DFT results

[r2SCAN+rVV10 shifted to the HSE06 gap] Ho2 K3 Sm1 Te6 (C2/m, #12): refractive index at 589 nm normal to the ab plane = 2.58, n (E ∥ b, λ = 589 nm) = 2.89, n (E ∥ a, λ = 589 nm) = 2.89
[r2SCAN+rVV10 shifted to the HSE06 gap] Cs2 Se4 Sr1 Zn2 (C2/m, #12): principal refractive index at 589 nm (axis inclined 7° to c) = 2.25, n (E ∥ b, λ = 589 nm) = 2.31, n (λ = 589 nm, E nearly ⊥ bc) = 2.32
[r2SCAN shifted to the HSE06 gap] Ca1 Ge2 O6 Zn1 (C2/c, #15): refractive index for 589 nm light polarised at an angle of 9° to the a-axis = 1.74, n (E ∥ b, λ = 589 nm) = 1.75, refractive index at 589 nm nearly normal to the ab plane = 1.78
[r2SCAN shifted to the HSE06 gap] AgAuF7 (Pnma): n (E ∥ a, λ = 589 nm) = 2.65, n (E ∥ b, λ = 589 nm) = 1.88, RI at 589 nm (along c) = 1.91
[r2SCAN+rVV10 shifted to the HSE06 gap] Br6 Cs1 In1 Sr1 (P312, #149): refractive index for 589 nm light polarised normal to the c axis = 1.76, RI at 589 nm (along c) = 1.74
[r2SCAN+rVV10 shifted to the HSE06 gap] Cl1 I3 Ru1 (Cmcm, #63): n (E ∥ a, λ = 589 nm) = 2.28, n (E ∥ b, λ = 589 nm) = 2.22, RI at 589 nm (along c) = 2.72
[r2SCAN+rVV10 shifted to the HSE06 gap] Cs5 S3 (I4/m, #87): refractive index for 589 nm light polarised normal to the c axis = 2.01, RI at 589 nm (along c) = 2.06
[r2SCAN+rVV10 shifted to the HSE06 gap] La2 Nd1 Se6 Tl3 (C2/m, #12): n (E ∥ a, λ = 589 nm) = 2.89, n (E ∥ b, λ = 589 nm) = 2.89, refractive index at 589 nm normal to the ab plane = 2.91
[r2SCAN+rVV10 shifted to the HSE06 gap] As1 F1 O1 (P21/c, #14): refractive index for 589 nm light polarised at an angle of 28° to the a-axis = 1.70, principal refractive index at 589 nm (axis inclined 50° to c) = 1.79, n (E ∥ b, λ = 589 nm) = 1.86
[r2SCAN+rVV10 shifted to the HSE06 gap] Bi1 K2 Sc1 Te4 (P2/m, #10): refractive index at 589 nm nearly normal to the ab plane = 3.05, n (E ∥ b, λ = 589 nm) = 4.21, refractive index for 589 nm light polarised at an angle of 3° to the a-axis = 4.26
[r2SCAN+U shifted to the HSE06 gap] Mg1 Mn3 O7 (R-3, #148): refractive index for 589 nm light polarised normal to the c axis = 2.50, RI at 589 nm (along c) = 2.12
[r2SCAN shifted to the HSE06 gap] Gd1 O8 Tl1 W2 (P-3m1, #164): refractive index for 589 nm light polarised normal to the c axis = 1.85, RI at 589 nm (along c) = 1.90
[r2SCAN+rVV10 shifted to the HSE06 gap] Li4 Pa3 Se8 (R-3m, #166): refractive index for 589 nm light polarised normal to the c axis = 2.67, RI at 589 nm (along c) = 2.33
[r2SCAN shifted to the HSE06 gap] In2GaF5 (P4/mmm): refractive index for 589 nm light polarised normal to the c axis = 1.84, RI at 589 nm (along c) = 1.87
[r2SCAN+rVV10 shifted to the HSE06 gap] NpOBr4 (I4/m): refractive index for 589 nm light polarised normal to the c axis = 3.70, RI at 589 nm (along c) = 2.45
[r2SCAN shifted to the HSE06 gap] Ge-fresnoite (Ba2TiGe2O8) (P4bm, #100): refractive index for 589 nm light polarised normal to the c axis = 1.80, RI at 589 nm (along c) = 1.87
[r2SCAN+U shifted to the HSE06 gap] Am2 Mg1 O6 V1 (C2/m, #12): refractive index at 589 nm nearly normal to the ab plane = 2.55, n (E ∥ b, λ = 589 nm) = 2.70, refractive index for 589 nm light polarised at an angle of 8° to the a-axis = 2.94
[r2SCAN+rVV10 shifted to the HSE06 gap] C9H16O3 (P21, #4): principal refractive index at 589 nm (axis inclined 38° to c) = 1.55, n (E ∥ b, λ = 589 nm) = 1.57, refractive index for 589 nm light polarised at an angle of 49° to the a-axis = 1.61
[r2SCAN shifted to the HSE06 gap] Ac1 O6 Pu1 Rh1 (P312, #149): refractive index for 589 nm light polarised normal to the c axis = 2.68, RI at 589 nm (along c) = 2.34
[r2SCAN+rVV10 shifted to the HSE06 gap] Ag1 K1 Se3 Zr1 (P21/m, #11): refractive index for 589 nm light polarised at an angle of 19° to the a-axis = 2.89, principal refractive index at 589 nm (axis inclined 38° to c) = 3.22, n (E ∥ b, λ = 589 nm) = 3.57
[r2SCAN+U shifted to the HSE06 gap] As1 Ca2 Ni1 O6 (P21/m, #11): n (E ∥ b, λ = 589 nm) = 1.26, refractive index for 589 nm light polarised at an angle of 41° to the a-axis = 2.02, principal refractive index at 589 nm (axis inclined 38° to c) = 2.20
[r2SCAN shifted to the HSE06 gap] Cr1 In3 Mg2 S8 (R-3m, #166): refractive index for 589 nm light polarised normal to the c axis = 2.56, RI at 589 nm (along c) = 2.62
[r2SCAN+U+rVV10 shifted to the HSE06 gap] NiRh2F12 (P-1): n (λ = 589 nm, E at 31° to b) = 1.98, principal refractive index at 589 nm (axis inclined 28° to c) = 2.64, refractive index for 589 nm light polarised at an angle of 41° to the a-axis = 2.05
[r2SCAN+U shifted to the HSE06 gap] La1 O9 Sr2 V3 (C2/m, #12): refractive index for 589 nm light polarised at an angle of 8° to the a-axis = 1.46, n (E ∥ b, λ = 589 nm) = 3.13, refractive index at 589 nm nearly normal to the ab plane = 4.55